## Ga16BiAs15 (No. 156)
r²SCANh results
volume: 23.1 Å³/atom

## Ba5BeTa24O66 (No. 1)
DFT-r2SCAN results
density: 7.88 g/cm³
energy above competing phases: 28 meV/atom
cohesive energy: 7.24 eV/atom

## AlVSi7O18 (No. 1)
G0W0 with the Bethe-Salpeter equation (from r²SCAN) results
computed optical gap by G0W0 and the Bethe-Salpeter equation: 4.31 eV
computed binding energy of the exciton that the optical gap counts: 2.44 eV

## InSbSe (P3m1)
r²SCANh results
energy of formation: -0.47 eV/atom

## Sc6Ge7Br14Cl18 (No. 1)
DFT-HSE06 results
computed least direct gap: 3.33 eV
computed band gap with spin-orbit coupling: 3.28 eV

## K3Ti8Sb6Te4 (No. 166)
r²SCAN+rVV10 results
density: 5.20 g/cm³
energy above competing phases: 88 meV/atom
cohesive energy: 3.99 eV/atom
states at Fermi level: 0.45 per eV per atom

## Mn3MoN4 (No. 194)
DFT-r2SCAN results
energy of formation: -0.62 eV/atom

## ordered Mg1.5Zn0.5SbN3 (No. 4), (100) surface plane
r²SCAN+rVV10 results
surface energy: 1.66 J/m2